First-principles data

HfPtS4 (space group P2/m), +2.4% biaxial strain in the (100) plane by PBE+D3(BJ) -> energy relative to the unstrained structure 9.909 meV/atom, mean in-plane stress σ∥ (positive = tensile) 3.341 GPa
SiGe (space group Pmma), -1.2% biaxial strain in the (100) plane by r2SCAN+rVV10 -> energy relative to the unstrained structure 3.944 meV/atom, mean in-plane stress σ∥ (positive = tensile) -2.511 GPa
NiRb2Te2 (space group Immm), uniaxially strained by +2% along [010], zero transverse strain by PBE -> energy relative to the unstrained structure 1.361 meV/atom, σ_uniaxial (tensile > 0) 0.617 GPa
NaBaTiBiO6 (space group F-43m), +2% uniaxial strain along [001] by PBE -> energy relative to the unstrained structure 3.463 meV/atom, σ_uniaxial (tensile > 0) 4.103 GPa
B2 iron rhodium (space group Pm-3m), -4.5% (001) biaxial strain by PET-OMat-S (machine-learned potential) -> energy relative to the unstrained structure 12.88 meV/atom, mean in-plane stress σ∥ (positive = tensile) -2.800 GPa
GaMo3SnZr3 (space group R3), uniaxial strain ∥ [1-100]: +0.75% by MACE-MPA-0 (machine-learned potential) -> energy relative to the unstrained structure 0.526 meV/atom, σ_uniaxial (tensile > 0) 1.228 GPa
Ag2S (silver sulfide) (space group Cmcm), -0.5% (001) biaxial strain by MACE-MPA-0 (machine-learned potential) (remark: doubtful: it relaxed to a cell whose proportions differ from the given one's by over 8%) -> energy relative to the unstrained structure 0.291 meV/atom, mean in-plane stress σ∥ (positive = tensile) -0.412 GPa
HfSi4Ti3 (space group Pmn21), -0.5% (001) biaxial strain by LDA -> energy relative to the unstrained structure 0.919 meV/atom, mean in-plane stress σ∥ (positive = tensile) -1.826 GPa
shandite-type Pb2Rh3S2, +2% (0001) biaxial strain by MACE-MPA-0 (machine-learned potential) -> energy relative to the unstrained structure 7.350 meV/atom, mean in-plane stress σ∥ (positive = tensile) 2.847 GPa
Ba2STe (space group R-3m), +1.5% (0001) biaxial strain by PBEsol -> energy relative to the unstrained structure 2.726 meV/atom, mean in-plane stress σ∥ (positive = tensile) 0.826 GPa
Mn3Sn2V3 (space group Amm2), -1.6% (001) biaxial strain by SevenNet-l3i5 (machine-learned potential) -> energy relative to the unstrained structure 4.825 meV/atom, mean in-plane stress σ∥ (positive = tensile) -3.348 GPa
GeRu4Si3 (space group R3), +3.6% (11-20) biaxial strain by PET-MAD-S 1.6+D3(BJ) (machine-learned potential) -> energy relative to the unstrained structure 30.71 meV/atom, mean in-plane stress σ∥ (positive = tensile) 10.14 GPa
MgO4Zn3 (space group P3m1), -1.2% (0001) biaxial strain by rigid-ion Morse (force field) -> energy relative to the unstrained structure 1.935 meV/atom, mean in-plane stress σ∥ (positive = tensile) -2.246 GPa
HfLa4O12Zr2 (space group R-3), uniaxial strain ∥ [11-20]: -1% by PET-OMat-S (machine-learned potential) -> energy relative to the unstrained structure 0.903 meV/atom, σ_uniaxial (tensile > 0) -2.084 GPa
C11b molybdenum digermanide, +1% (001) biaxial strain, out-of-plane dimension fixed by CHGNet 0.3.0 (machine-learned potential) -> energy relative to the unstrained structure 2.675 meV/atom, mean in-plane stress σ∥ (positive = tensile) 2.680 GPa
HfTiO4 (hafnium titanate) (space group P2/c), uniaxial strain ∥ [001]: +1% by MACE-MPA-0 (machine-learned potential) -> energy relative to the unstrained structure 0.809 meV/atom, σ_uniaxial (tensile > 0) 2.281 GPa
Pb2SeTe (space group R-3m), +2% (0001) biaxial strain, out-of-plane dimension fixed by PBEsol -> energy relative to the unstrained structure 7.930 meV/atom, mean in-plane stress σ∥ (positive = tensile) 2.003 GPa
Ga2Al3As4Sb (space group R3m), +1.2% biaxial strain in the (10-10) plane by PET-OMat-S (machine-learned potential) -> energy relative to the unstrained structure 2.769 meV/atom, mean in-plane stress σ∥ (positive = tensile) 1.443 GPa
CdLi2Se4Si (space group I-4), -1.2% (001) biaxial strain by PBEsol -> energy relative to the unstrained structure 0.761 meV/atom, mean in-plane stress σ∥ (positive = tensile) -0.402 GPa
Mo (space group Im-3m), +2.4% uniaxial strain along [111], other dimensions held by PET-OMAD-S (machine-learned potential) -> energy relative to the unstrained structure 9.394 meV/atom, σ_uniaxial (tensile > 0) 7.862 GPa
Bi2IO4Pr (space group P4/mmm), uniaxial strain ∥ [100]: +0.5% by SevenNet-l3i5 (machine-learned potential) -> energy relative to the unstrained structure 0.163 meV/atom, σ_uniaxial (tensile > 0) 0.523 GPa
corundum V2O3 (space group R-3c), -1.2% uniaxial strain along [0001] by MACE-MPA-0 (machine-learned potential) (remark: doubtful: it relaxed to a cell whose proportions differ from the given one's by over 8%) -> energy relative to the unstrained structure 0.719 meV/atom, σ_uniaxial (tensile > 0) -1.783 GPa
Al5As2P3 (space group I-4m2), -0.75% (110) biaxial strain by GFN1-xTB (tight binding) -> energy relative to the unstrained structure 0.707 meV/atom, mean in-plane stress σ∥ (positive = tensile) -0.716 GPa
SrLaGaO4 (strontium lanthanum gallate) (space group I4mm), +0.75% (110) biaxial strain by PBE+D3 -> energy relative to the unstrained structure 1.143 meV/atom, mean in-plane stress σ∥ (positive = tensile) 1.977 GPa